At the DFT-r2SCAN level, neutral Zn_Ti (site 2 of 2) in MnZnTi2O6 (R3, #146) (supercell of 40 atoms) shows a mean outward shift of the defect site's first shell of neighbours of 0.143 Å and a largest shift of a host atom of 0.277 Å.
At the r2SCAN+rVV10 level, neutral V_Fe in ScFe4Ga (F-43m, #216) (supercell of 24 atoms) shows a density of states within about 0.4 eV of the Fermi level of 0.742 states/eV per atom, a spin polarisation near the Fermi level of -35.73 %, a net spin moment of the cell of 34.51 μB and a largest spin moment on one atom of 2.713 μB.